Calculated properties

[PBEsol on r²SCAN geometries] NiAl (nickel monoaluminide) (Pm-3m, cubic), Cu diffusion via vacancies, replacing aluminum, with an aluminum-site vacancy as its partner (remark: not checked against measurements): vacancy–solute binding energy, positive for attraction = 0.09 eV